First-principles data

* LiLaTi2O6 in Pmmm, element: Li: r2SCAN meta-GGA mean binding energy of Li in the voids 0.98 eV per atom, mean voltage on filling with Li 0.98 V, swelling on filling with Li 3.9 %, energy above rivals once filled with Li 62 meV per atom, largest strain on filling it with Li 2.8 %
* γ-manganese(III) oxyhydroxide in P2₁/c, No. 14: r2SCAN+U theoretical least direct gap 1.77 eV
* cubic Hf1 Li1 Os1 Sb1 in F4̄3m, No. 216: r2SCAN meta-GGA formation energy -0.52 eV per atom
* rhombohedral O3 Sc1 Ti1 in R3̄, No. 148, ISPIN = 1: r2SCAN meta-GGA density 4.25 g/cm³, cohesive energy 6.87 eV/atom, states at Fermi level 0.807 per eV per atom